Simulation summary

Within HSE06 configuration-coordinate curves (equal parabolas), with PBE+U band edges corrected to HSE06, Ga32In4N36 with the Ca–S pair defect is found to have a capture barrier for holes of 0.0206 eV.

Ga32In4N36 with the Hg–S pair defect was studied in VASP (PBE+U), where its capture barrier for holes equals 0.0151 eV, its EPL equals 1.94 eV and its radiative electron capture coefficient equals 1.93 10⁻¹³ cm³/s.

Hg-doped Ga32In4N36 was studied in VASP (PBE+U), where its capture barrier for holes equals 0.265 eV, its log₁₀ of the hole capture coefficient Cp equals -8.08 cm³/s and its radiative electron capture coefficient equals 0.269 10⁻¹³ cm³/s.

Within HSE06 configuration-coordinate curves (equal parabolas), with PBE+U band edges corrected to HSE06, Ca-doped Al17Ga19N36 is found to have a capture barrier for holes of 0.132 eV.

Hg-doped Al12Ga18In6N36 was studied in HSE06 configuration-coordinate curves (equal parabolas), with PBE+U band edges corrected to HSE06, where its capture barrier for holes equals 0.435 eV.

Zn in Al5Ga31N36 was studied in VASP (PBE+U), where its capture barrier for holes equals 0.0528 eV and its EPL equals 2.57 eV.

Within HSE06 configuration-coordinate curves (equal parabolas), with PBE+U band edges corrected to HSE06, Al26Ga10N36 with the C–Si pair defect is found to have a capture barrier for holes of 0.0390 eV.

Within HSE06 configuration-coordinate curves (equal parabolas), with PBE+U band edges corrected to HSE06, Hg-doped Al14Ga19In3N36 is found to have a capture barrier for holes of 0.594 eV.

Cd-doped Ga30In6N36 was studied in VASP (PBE+U), where its capture barrier for holes equals 0.0293 eV and its log₁₀ of the hole capture coefficient Cp equals -4.89 cm³/s.

Sr in GaN was studied in HSE06 configuration-coordinate curves (equal parabolas), with PBE+U band edges corrected to HSE06, where its capture barrier for holes equals 0.218 eV.

Hg-doped Al3Ga29In4N36 was studied in VASP (PBE+U), where its capture barrier for holes equals 0.302 eV and its radiative electron capture coefficient equals 0.246 10⁻¹³ cm³/s.

Within HSE06 configuration-coordinate curves (equal parabolas), with PBE+U band edges corrected to HSE06, Sr-doped Al4Ga26In6N36 is found to have a capture barrier for holes of 0.131 eV.

Within VASP (PBE+U), Hg-doped Al11Ga22In3N36 is found to have a capture barrier for holes of 0.256 eV and a radiative electron capture coefficient of 0.253 10⁻¹³ cm³/s.

Zn-doped Al9Ga27N36 was studied in VASP (PBE+U), where its capture barrier for holes equals 0.0503 eV and its log₁₀ of the hole capture coefficient Cp equals -4.88 cm³/s.